[PBE] (0 0 1)-oriented IrPt4 surface [No. 87], 7.9 Å film: mean nearest-neighbour (NN) spacing = 2.711 angstrom, slab thickness between the outermost nuclei = 5.830 angstrom, minimum interatomic distance = 2.683 angstrom
[PBE+D3(BJ)] AlCl3 [C2/m], sheet, 2 layers: mean nearest-neighbour (NN) spacing = 2.332 angstrom, geometric thickness (center to center of the outermost atoms) = 8.582 angstrom, mean interlayer distance = 5.906 angstrom
[rev-vdW-DF2] SnBiSbS4 [R3m], sheet, 2 layers: mean nearest-neighbour (NN) spacing = 2.786 angstrom, geometric thickness (center to center of the outermost atoms) = 22.67 angstrom, mean interlayer distance = 12.66 angstrom
[PBEsol] (0 1 0)-oriented Sn2Sb2SeTe4 surface [No. 8], 12.2 Å film: mean nearest-neighbour (NN) spacing = 2.839 angstrom, slab thickness between the outermost nuclei = 9.999 angstrom, minimum interatomic distance = 2.695 angstrom
[PBEsol] (0 1 0)-oriented InGa2P3 surface [No. 44], 5.9 Å film: mean nearest-neighbour (NN) spacing = 2.373 angstrom, slab thickness between the outermost nuclei = 4.553 angstrom, minimum interatomic distance = 2.340 angstrom
[PBE+D3(BJ)] BaSnF4 [No. 129], isolated sheet, 2 layers: mean nearest-neighbour (NN) spacing = 2.344 angstrom, geometric thickness (center to center of the outermost atoms) = 19.39 angstrom, mean interlayer distance = 11.04 angstrom
[PBE] (10-10)-oriented alpha-Ti surface [No. 194], 5.1 Å film: mean nearest-neighbour (NN) spacing = 2.739 angstrom, slab thickness between the outermost nuclei = 3.118 angstrom, minimum interatomic distance = 2.739 angstrom
[PBE+D3(BJ)] 1T-TiSe2 [No. 164], isolated sheet, 3 layers: mean nearest-neighbour (NN) spacing = 2.543 angstrom, geometric thickness (center to center of the outermost atoms) = 14.99 angstrom, mean interlayer distance = 5.925 angstrom
[r2SCAN] (1 0 0)-oriented ZrTiO4 surface [No. 51], 3.9 Å film: mean nearest-neighbour (NN) spacing = 1.895 angstrom, slab thickness between the outermost nuclei = 2.459 angstrom, minimum interatomic distance = 1.753 angstrom
[PBE] Ni3Sb [Pmmn], (100) surface, 4.3 Å film: mean nearest-neighbour (NN) spacing = 2.530 angstrom, slab thickness between the outermost nuclei = 2.526 angstrom, minimum interatomic distance = 2.493 angstrom
[PBEsol] (0 1 0)-oriented TiPtCuAl3 surface [No. 38], 3.7 Å film: mean nearest-neighbour (NN) spacing = 2.517 angstrom, slab thickness between the outermost nuclei = 3.392 angstrom, minimum interatomic distance = 2.431 angstrom
[PBE+D3(BJ)] PbGeAs2 [No. 8], isolated sheet, 2 layers: mean nearest-neighbour (NN) spacing = 2.583 angstrom, geometric thickness (center to center of the outermost atoms) = 12.02 angstrom, mean interlayer distance = 6.455 angstrom
[PBEsol] LaSi2TaO8 [I-4m2], (100) surface, 6.9 Å film: mean nearest-neighbour (NN) spacing = 1.740 angstrom, slab thickness between the outermost nuclei = 6.048 angstrom, minimum interatomic distance = 1.589 angstrom
[PBE+D3(BJ)] Hf2Se3S3 [No. 6], isolated sheet, 1 layer: mean nearest-neighbour (NN) spacing = 2.450 angstrom, geometric thickness (center to center of the outermost atoms) = 6.135 angstrom, a = 3.647 angstrom, cell parameter along the b axis = 5.216 angstrom
[PBEsol] (1 1 1)-oriented body-centered cubic Ta surface, 10.4 Å film: mean nearest-neighbour (NN) spacing = 2.721 angstrom, slab thickness between the outermost nuclei = 8.872 angstrom, minimum interatomic distance = 2.609 angstrom
[PBE] (11-20)-oriented Ga4PAs3 surface [No. 160], 6.0 Å film: mean nearest-neighbour (NN) spacing = 2.435 angstrom, slab thickness between the outermost nuclei = 4.571 angstrom, minimum interatomic distance = 2.347 angstrom
[PBEsol] (0 0 1)-oriented cubic V4GaS8 surface, 14.4 Å film: mean nearest-neighbour (NN) spacing = 2.268 angstrom, slab thickness between the outermost nuclei = 12.27 angstrom, minimum interatomic distance = 2.198 angstrom
[rev-vdW-DF2] PbSnSe3 [No. 156], isolated sheet, 2 layers: mean nearest-neighbour (NN) spacing = 2.800 angstrom, geometric thickness (center to center of the outermost atoms) = 17.12 angstrom, mean interlayer distance = 9.908 angstrom
[PBE] (0 0 1)-oriented rock-salt CdO surface, 11.9 Å film: mean nearest-neighbour (NN) spacing = 2.385 angstrom, slab thickness between the outermost nuclei = 9.569 angstrom, minimum interatomic distance = 2.380 angstrom
[PBEsol] (11-20)-oriented MnFeNi surface [No. 156], 6.1 Å film (remark: doubtful): mean nearest-neighbour (NN) spacing = 2.287 angstrom, slab thickness between the outermost nuclei = 4.723 angstrom, minimum interatomic distance = 2.238 angstrom
[PBEsol] (0 1 0)-oriented ZrTiSi4 surface [No. 38], 3.6 Å film: mean nearest-neighbour (NN) spacing = 2.437 angstrom, slab thickness between the outermost nuclei = 2.762 angstrom, minimum interatomic distance = 2.362 angstrom
[PBEsol] Cd2Zn2S3Te [P3m1], (11-20) surface, 6.1 Å film: mean nearest-neighbour (NN) spacing = 2.376 angstrom, slab thickness between the outermost nuclei = 5.044 angstrom, minimum interatomic distance = 2.243 angstrom
[r2SCAN] (0 1 0)-oriented alpha-CdP2 surface, 8.2 Å film: mean nearest-neighbour (NN) spacing = 2.313 angstrom, slab thickness between the outermost nuclei = 7.707 angstrom, minimum interatomic distance = 2.171 angstrom
[PBE] Y2PtZn [P4/mmm], (110) surface, 7.5 Å film: mean nearest-neighbour (NN) spacing = 2.970 angstrom, slab thickness between the outermost nuclei = 4.991 angstrom, minimum interatomic distance = 2.855 angstrom
[PBEsol] (0 1 0)-oriented VMo3 surface [No. 65], 4.4 Å film: mean nearest-neighbour (NN) spacing = 2.520 angstrom, slab thickness between the outermost nuclei = 2.130 angstrom, minimum interatomic distance = 2.457 angstrom
[PBEsol] RuIr, (0001) surface slab, about 9 Å thick ({0001} on the underlying hexagonal axes), with Rh for the outermost Ir: mean nearest-neighbour (NN) spacing = 2.601 angstrom, geometric thickness (center to center of the outermost atoms) = 6.252 angstrom, nearest-neighbour distance from a substitution site to the rest of the slab = 2.616 angstrom
[PBE] (1 0 0)-oriented HfSiO4 surface [No. 119], 5.6 Å film: mean nearest-neighbour (NN) spacing = 1.773 angstrom, slab thickness between the outermost nuclei = 4.675 angstrom, minimum interatomic distance = 1.629 angstrom
[PBE] (0 1 0)-oriented TaW2Mo2 surface [No. 42], 9.1 Å film: mean nearest-neighbour (NN) spacing = 2.712 angstrom, slab thickness between the outermost nuclei = 6.992 angstrom, minimum interatomic distance = 2.680 angstrom
[PBEsol] (0 1 0)-oriented NbW2Mo2 surface [No. 69], 9.0 Å film: mean nearest-neighbour (NN) spacing = 2.679 angstrom, slab thickness between the outermost nuclei = 6.783 angstrom, minimum interatomic distance = 2.639 angstrom
[PBEsol] (1 0 0)-oriented matlockite PbFCl surface, 6.1 Å film: mean nearest-neighbour (NN) spacing = 2.573 angstrom, slab thickness between the outermost nuclei = 4.320 angstrom, minimum interatomic distance = 2.310 angstrom
[PBE] (11-20)-oriented Ti2NCl surface [No. 187], 6.0 Å film: mean nearest-neighbour (NN) spacing = 2.141 angstrom, slab thickness between the outermost nuclei = 5.545 angstrom, minimum interatomic distance = 1.968 angstrom
[PBEsol] PtNi2, (001) film, about 12 Å thick ({110} on the underlying cubic axes), with Ru for the outermost Ni: mean nearest-neighbour (NN) spacing = 2.543 angstrom, geometric thickness (center to center of the outermost atoms) = 10.31 angstrom, nearest-neighbour distance from a substitution site to the rest of the slab = 2.550 angstrom